According to r²SCAN on HSE06 geometries, Sn on Hf's site next to W on Hf's site in monoclinic HfO2 [P21/c] (charge +1, spin 1/2, about C1 symmetry) has a net spin magnetization summed over all Hf sites of 0.04 electrons, a net spin magnetization summed over all O sites of 0.22 electrons, a net spin magnetization summed over all Sn sites of 0.00 electrons and a net spin magnetization summed over all W sites of 0.73 electrons.